DFT results

compound  system  functional  remark  infrared intensity (per cell, field normal to the surface) [km/mol]
SiO₂(101) (α-cristobalite, 4.9 single silanols/nm²)  band of the bend of CH bonded to two C and Hf (mixed with the C-C stretch of CH bonded to two C and Hf; the 3rd highest in wavenumber of 6 such; 4 modes per cell) at the reacting site after the step O-H* + HfCp2Cl2 → O-Hf(C5H5)2Cl* + HCl, 1.6 nm² cell  DFT (PBEsol)  not checked against measurements; the product may have lower forms  5.6